(10-10) Ti<sub>2</sub>NbMo<sub>2</sub> surface (R-3m, rhombohedral)
functional: r²SCAN
surface formation energy: 2.6 J/m²

Ca<sub>2</sub>PO<sub>3</sub>N (Pnma, orthorhombic)
functional: r2SCAN+rVV10
shear modulus G: 49 GPa
modulus of elasticity in tension: 128 GPa

B<sub>16</sub>PoSe<sub>15</sub> (Cm, monoclinic)
functional: r2SCAN+D4
shear modulus G: 36 GPa
modulus of elasticity in tension: 86 GPa

RbY(SeO<sub>4</sub>)<sub>2</sub> (I-4, tetragonal)
functional: HSE
computed electronic band gap: 5.5 eV

14H-SiC
functional: HSE
computed direct band gap: 3.90 eV
measured: SiC (cubic, F-43m): smallest direct gap 6.0 eV (300 K)

Sc<sub>21</sub>N<sub>11</sub> (R3, rhombohedral), no spin
functional: r²SCAN
density: 3.63 g/cc
cohesive energy E<sub>c</sub>: 5.72 eV atom⁻¹
DOS(E<sub>F</sub>): 0.915 per eV per atom

BaHfSe<sub>3</sub> (P-1, triclinic)
functional: r2SCAN+rVV10
shear modulus G: 15 GPa
modulus of elasticity in tension: 39 GPa

Ti<sub>4</sub>VGa<sub>3</sub> (I4/mmm, tetragonal)
functional: r²SCAN
formation energy from the elements: -0.4 eV atom⁻¹

Ag<sub>40</sub>Au<sub>15</sub>Hg (P1, triclinic)
functional: r²SCAN
density: 12.70 g/cc
decomposition energy ΔE<sub>d</sub> (compound minus competing phases): 12 meV per atom
cohesive energy E<sub>c</sub>: 3.02 eV atom⁻¹
DOS(E<sub>F</sub>): 0.25 per eV per atom

monoclinic SrAl<sub>2</sub>O<sub>4</sub>
functional: r2SCAN+rVV10
formation energy from the elements: -3.4 eV atom⁻¹
measured: formation enthalpy -554.98 kcal/mol (298 K)

Cd<sub>2</sub>Si(P<sub>2</sub>O<sub>7</sub>)<sub>2</sub> (C2/c, monoclinic)
functional: r²SCAN
cell volume per atom: 13 Å3/atom

BaAg<sub>2</sub>GeS<sub>4</sub> (I-42m, tetragonal)
functional: r2SCAN+rVV10
elongation of the crystal's equilibrium form: 1
flatness of the equilibrium crystal shape: 1.01
surface area fraction of the dominant form on the equilibrium crystal shape: 39 %
weighted surface energy γ̄ (Wulff shape): 0.55 J/m²
energy of formation for a particle 5 nanometres in size: -0.830 eV atom⁻¹
sphericity of the Wulff shape: 0.91

Rh<sub>2</sub>BiSb (P-6m2, hexagonal)
functional: GGA-PBEsol
cell volume per atom: 20 Å3/atom

arsenopyrite-type OsAsS
functional: r2SCAN+rVV10
density: 10.11 g/cc
decomposition energy ΔE<sub>d</sub> (compound minus competing phases): -45 meV per atom
cohesive energy E<sub>c</sub>: 5.37 eV atom⁻¹
measured: density 10.07 g/cm³ (arsenopyrite type, 298 K, X-ray density)

Hf8C7 (Fm-3m)
functional: r²SCAN
shear modulus G: 173 GPa
modulus of elasticity in tension: 414 GPa

In8Te12S3 (C2/c), neutral In vacancy
functional: r2SCAN+rVV10
change in net magnetic moment per vacancy: 0.95 μB